Computed values

- MoSTe (P$\bar{3}$m1), -0.8% equibiaxial strain in (0001): LDA ΔE vs. the undeformed cell 1.900 meV/atom, average in-plane normal stress (+ tensile, − compressive) -1.868 GPa